Task: estimate the DFT (r2SCAN) result for orthorhombic PdS<sub>2</sub>F (C222<sub>1</sub>, no. 20).
Answer: electronic density of states near the Fermi level (within about 0.2 eV) 0.350 states/eV per atom